DFT results

formula  symmetry  system  method  atomic volume [Å3/atom]
Al4Co5Fe  P4/mmm  external pressure of 10 GPa  r²SCAN  11
SnGaNb6  Pm-3  -  PET-MAD-S 1.6 (machine-learned potential)  18